Simulation summary

With PBEsol, we obtain for CsScMnCl6 in P312 (remark: doubtful) a hole mass (harmonic mean over directions) of 5.016 m_e.

Calculations on CaInGeH in No. 156 with HSE06 yield a lattice constant a of 4.344 Å, a lattice constant c of 5.007 Å, a density of 4.639 g/cm³ and a mean distance to the nearest neighbour of 2.249 Å.

Calculations on Li4NCl in No. 166 (+1% biaxial strain in the (0001) plane) with PBEsol (remark: without LO-TO splitting) yield a highest zone-center phonon frequency of 623 cm⁻¹.

Calculations on ordered MgS0.5Se0.25Te0.25 in No. 38 with DSH yield a calculated band gap of 3.32 eV.

Calculations on BAl3P3As in No. 25 with GFN1-xTB (tight binding) yield an elastic Debye temperature of 459.9 K.

With r2SCAN, we obtain for FeCu2Ga4 in I4/mmm (-1% biaxial strain in the (100) plane) a lattice constant c of 11.84 Å, a density of 8.018 g/cm³, a mean distance to the nearest neighbour of 2.430 Å, a shortest distance from Ga to its first shell of neighbours of 2.397 Å, a longest distance from Ga to its first shell of neighbours of 2.843 Å and a strain normal to the (100) plane of 0.663 %.

With r2SCAN, we obtain for PdCu2 in C2/m a lattice constant a of 8.026 Å, a lattice constant b of 3.788 Å, a lattice constant c of 5.194 Å, a density of 10.18 g/cm³, a mean distance to the nearest neighbour of 2.560 Å and a β of the conventional cell of 105.2 °.

With SevenNet-l3i5 (machine-learned potential), we obtain for Rb3ClBr2 in No. 164 (at 0.5 GPa) a volume of 39.6 Å³ per atom.

With PET-OMat-S (machine-learned potential), we obtain for PdAuIn2 in No. 164 (-3% biaxial strain in the (0001) plane) an energy relative to the unstrained cell of 11.98 meV/atom and a mean in-plane stress, positive in tension of -2.541 GPa.

With PBEsol, we obtain for LaPt2Mg2 in No. 123 a formation energy of -0.80 eV per atom.

Calculations on SrO2 (strontium peroxide) in No. 63 (+2.25% uniaxial strain along [001]) with PBEsol yield a lowest optical phonon at the zone centre (negative if imaginary) of 100.7 cm⁻¹, a mean electronic relative permittivity of 2.866 and a long-wavelength refractive index (mean over directions) of 1.693.

With AM05, we obtain for RbO2F2 in C2/m (remark: doubtful: it relaxed to a cell whose proportions differ from the given one's by over 8%) a formation energy of -1.15 eV per atom.

Calculations on NaScW2O8 in I-4 with PBEsol yield a static dielectric constant of 20.1.

With PET-OMat-S (machine-learned potential), we obtain for Ti3MnFe2 in P4/mmm an elastic constant C44 of 62.95 GPa, a Poisson's ratio (Hill average) of 0.301, a longitudinal speed of sound in a polycrystal of 6.603 km/s, a transverse speed of sound in a polycrystal of 3.524 km/s and an elastic Debye temperature of 498.6 K.

With r2SCAN, we obtain for NaLi2AgI4 in I-42m (-1.5% uniaxial strain along [110]) a lowest optical phonon at the zone centre (negative if imaginary) of 34.08 cm⁻¹, a mean electronic relative permittivity of 3.199 and a long-wavelength refractive index (mean over directions) of 1.788.

Calculations on CaGaAsO in No. 186 with MS-PBEl yield a formation energy of -1.61 eV per atom.

With WC, we obtain for Hf2ZrN in No. 65 (+1.2% uniaxial strain along [010]) a density of states within about 0.2 eV of the Fermi level of 0.467 states/eV per atom and a mean Fermi velocity of 3.755 10⁵ m/s.

With r2SCAN, we obtain for Zn2Si in No. 225 (-1% biaxial strain in the (001) plane) a lowest optical phonon at the zone centre (negative if imaginary) of 131.5 cm⁻¹.

Calculations on Be2Zn2TeSe3 in Pm (+2% biaxial strain in the (100) plane) with r2SCAN+SOC yield a volume of 21.9 Å³ per atom.

With PBEsol on HSE06 bands+SOC, we obtain for CdInPS in No. 160 (-2.4% uniaxial strain along [0001]) an electron mobility at 300 K (mean over directions) of 1254 cm²/(V s), an electron mobility at 300 K (along the stress) of 1129 cm²/(V s), an electron mobility at 300 K (across the stress, on average) of 1317 cm²/(V s), a hole mobility at 300 K (mean over directions) of 98.85 cm²/(V s), a hole mobility at 300 K (along the stress) of 33.41 cm²/(V s) and a hole mobility at 300 K (across the stress, on average) of 131.6 cm²/(V s).

Calculations on Rb2NaIrCl6 in No. 87 with HSE06 yield an elastic constant C33 of 33.44 GPa, an elastic constant C44 of 4.50 GPa, a Poisson's ratio (Hill average) of 0.348, a longitudinal speed of sound in a polycrystal of 2.958 km/s, a transverse speed of sound in a polycrystal of 1.427 km/s and an elastic Debye temperature of 159.7 K.

Calculations on SrAl4 in I4/mmm with HSE06 yield a calculated band gap of 0.00 eV.

With PBEsol, we obtain for LaTaNi2Ge2 in No. 164 a volume of 17.2 Å³ per atom.

With r2SCAN+D3(BJ)-ATM, we obtain for In3GaAl2N6 in No. 156 (-2.4% biaxial strain in the (0001) plane) a volume of 12.6 Å³ per atom.

Calculations on ordered Ge0.75Si0.25 in No. 51 with r2SCAN yield a calculated smallest direct gap of 0.827 eV.

Calculations on K2TlInCl8 in No. 82 with TASK yield a mean electron effective mass of 2.94 electron masses.

Calculations on Li5AgSb2O8 in No. 81 with PBEsol yield an elastic Debye temperature of 270.9 K.

With HSE06, we obtain for Ta5Pd2 in No. 139 (+2.4% biaxial strain in the (001) plane) a volume of 17.4 Å³ per atom.

With PBEsol, we obtain for monoclinic nickel diphosphide in No. 15 a transverse speed of sound in a polycrystal of 3.897 km/s and an elastic Debye temperature of 532.1 K.

With MS2, we obtain for Cu2HgSiSe3S in No. 8 (remark: doubtful: it includes the strain energy of another functional's geometry) an energy of mixing from Cu2HgSiS4 and Cu2HgSiSe4 in the I-42m structure of 2.843 meV/atom.

Calculations on Mg3TaRh4 in No. 166 with PBEsol yield a calculated band gap of 0.00 eV.

With r2SCAN+SOC, we obtain for TaNb3BiN3 in No. 8 (remark: doubtful: it includes the strain energy of another functional's geometry) a formation energy of -0.57 eV per atom.